We ran transition-state theory on r2SCAN+rVV10 (no better than guessing on published processes) on the initial uptake of HfCl4 after the inhibitor pivalic acid (100 Pa; a layer with a one-molecule gap in each cell wherever it stays) on bare Cu(111) against amorphous Si3N4 having 4.3 NH2 and 4.3 NH sites per nm² (precursor at 10 Pa) (remark: this method missed its lab check on sticking probabilities; first steps on ideal surfaces, not a film's selectivity; one patch of a glass that a learned potential made; the limits are for a further step that takes 1 s or no time; the slab has a lower form; this approach missed its lab check on selectivity; uptake on Cu(111) is rough; uptake on Si3N4 is rough) and found that its lower limit of the common logarithm of the Cu(111)-to-Si3N4 uptake-rate ratio at 150 °C is 0.0 and its upper bound on log10 of the uptake-rate ratio, Cu(111) to Si3N4, at 150 °C is 11.4.